Computed values

Task: estimate the LAK on r²SCAN geometries result for an O atom (bonded to 1 In, 1 Ga and 2 Zn; 2.98 Å from the defect) at an O vacancy holding one H (charge +1; as H on metal; the missing O was bonded to 1 In, 1 Ga and 1 Zn; nearest metals Ga at 1.6 Å, Zn at 2.0 Å, In at 2.4 Å, Zn at 3.5 Å and Zn at 3.7 Å) in a-In–Ga–Zn–O with cation ratio In:Ga:Zn = 2:1:2 (remark: such values missed their lab check; a learned potential made the glass; the sign means little, as η is near 1).
Answer: ¹⁷O NMR quadrupolar coupling parameter C_Q 2.11 MHz

Q: What does r2SCAN give for an O atom (bonded to 2 In, 1 Ga and 1 Zn; 3.17 Å from the defect) at an O vacancy (charge +2; the missing O was bonded to 1 In and 1 Ga; nearest metals In at 2.4 Å, Ga at 2.5 Å, In at 3.0 Å, Ga at 3.3 Å and Zn at 3.3 Å) in InGaZnO4 (amorphous, low density, 4.75 g/cm³) (remark: such values missed their lab check; a learned potential made the glass; includes a lasting rearrangement of the glass)?
A: The ¹⁷O NMR quadrupolar coupling parameter C_Q is 3.50 MHz and the η (EFG) is 0.23.

Task: estimate the r²SCAN with semicore states result for an O atom (bonded to 2 In and 1 Ga at 1.83 to 2.17 Å) (the higher in coupling of 2 such) in a-In-Ga-O (cation ratio In:Ga = 3:1) (defect-free, melt-quenched sample 2) (remark: such values missed their lab check; a learned potential made the glass).
Answer: ¹⁷O NMR quadrupolar coupling parameter C_Q 5.55 MHz

Task: estimate the r2SCAN result for an O atom (bonded to 1 In and 3 Zn; 3.06 Å from the defect) at an O vacancy holding one H (charge +1; as H on metal; the missing O was bonded to 4 Zn; nearest metals Zn at 2.0 Å, Zn at 2.0 Å, Zn at 2.0 Å, Zn at 3.0 Å and Zn at 3.4 Å) in a-In–Ga–Zn–O with cation ratio In:Ga:Zn = 1:1:4 (remark: such values missed their lab check; a learned potential made the glass).
Answer: ¹⁷O NMR quadrupolar coupling parameter C_Q 4.54 MHz and η (EFG) 0.56